Calculated properties

We ran PBE on the (001) surface of TiO2 [Pnma] (4.5 Å film) (remark: doubtful: it includes the strain energy of another functional's geometry) and found that its surface energy is 0.7 J/m². When TiO2 (rutile, P42/mnm) is measured, the mean surface energy is 2.2 J/m² (calorimetry). When the ScTaC₂(11-20) surface [R-3m] (slab thickness = 7.9 Å) is calculated with PBEsol, the surface energy is 3.5 J/m². We ran PBE on the 1T-lithium titanium disulfide(10-10) surface [P-3m1] (slab thickness = 5.9 Å) (remark: doubtful: it includes the strain energy of another functional's geometry) and found that its surface energy is 0.6 J/m². When the HfZrTiN₃(11-20) surface [P3m1] (slab thickness = 9.4 Å) is calculated with r2SCAN, the surface energy is 2.8 J/m². We ran LAK on the (001) surface of CdSnO3 [Pnma] (5.6 Å film) (remark: doubtful: it includes the strain energy of another functional's geometry) and found that its surface energy is 1.3 J/m². When the L10 PtFe(110) surface [P4/mmm] (slab thickness = 7.6 Å) is calculated with PBEsol, the surface energy is 2.6 J/m². When the TiTaSi₄(100) surface [Pmma] (slab thickness = 5.3 Å) is calculated with PET-OMat-S (machine-learned potential), the surface energy is 1.6 J/m². When the HfZr₂Ti₃N₆(100) surface [C2/m] (slab thickness = 14.0 Å) is calculated with PBEsol, the surface energy is 2.7 J/m². We ran PBE+rVV10L on the TaNbO₅(100) surface [Pmn2₁] (slab thickness = 9.6 Å) (remark: doubtful: it includes the strain energy of another functional's geometry) and found that its surface energy is 0.9 J/m². We ran PBE on the Na₄OBr₂(001) surface [I4/mmm] (slab thickness = 14.5 Å) (remark: doubtful: it includes the strain energy of another functional's geometry) and found that its surface energy is 0.1 J/m². When the PtAu(10-10) surface [R-3m] (slab thickness = 4.1 Å) is calculated with PBEsol, the surface energy is 1.6 J/m². When the (11-20) surface of AlCu [P-6m2] (12.4 Å film) is calculated with r2SCAN (remark: doubtful: it includes the strain energy of another functional's geometry), the surface energy is 1.2 J/m². We ran PET-OMat-S (machine-learned potential) on the Ga₂Al₃P₄As(11-20) surface [R3m] (slab thickness = 3.9 Å) and found that its surface energy is 0.6 J/m². When the Ta₂WN₃(10-10) surface [P-62m] (slab thickness = 8.9 Å) is calculated with PBE (remark: doubtful: it includes the strain energy of another functional's geometry), the surface energy is 2.5 J/m². We ran PBEsol on the PdNi₃(110) surface [Pmmm] (slab thickness = 8.3 Å) and found that its surface energy is 2.0 J/m². We ran SCAN on the Cd₂ZnS₂Se(010) surface [Imm2] (slab thickness = 6.1 Å) (remark: doubtful: it includes the strain energy of another functional's geometry) and found that its surface energy is 0.5 J/m². When the TiGeSi(001) surface [P2/c] (slab thickness = 6.1 Å) is calculated with LDA (remark: doubtful: it includes the strain energy of another functional's geometry), the surface energy is 2.0 J/m². We ran MACE-MPA-0+D3(BJ) (machine-learned potential) on the wurtzite gallium antimonide(10-10) surface [P6₃mc] (slab thickness = 11.4 Å) and found that its surface energy is 0.6 J/m². We ran PET-OMat-S (machine-learned potential) on the MgSnAs₂(11-20) surface [R3m] (slab thickness = 6.4 Å) and found that its surface energy is 0.5 J/m². We ran SCAN on the wurtzite aluminum antimonide(10-10) surface (slab thickness = 7.5 Å) (remark: doubtful: it includes the strain energy of another functional's geometry) and found that its surface energy is 0.6 J/m². We ran rev-vdW-DF2 on the Ti₂CN(110) surface [P4/mmm] (slab thickness = 12.9 Å) (remark: doubtful: it includes the strain energy of another functional's geometry) and found that its surface energy is 1.8 J/m². We ran rigid-ion Morse (force field) on the titanium orthosilicate(010) surface [Cmmm] (slab thickness = 15.6 Å) and found that its surface energy is 1.7 J/m². When the MnVN₂(11-20) surface [R-3m] (slab thickness = 4.3 Å) is calculated with SevenNet-l3i5 (machine-learned potential), the surface energy is 1.6 J/m². When the (010) surface of GaAl4As5 [Cm] (4.0 Å film) is calculated with optB88-vdW (remark: doubtful: it includes the strain energy of another functional's geometry), the surface energy is 0.7 J/m².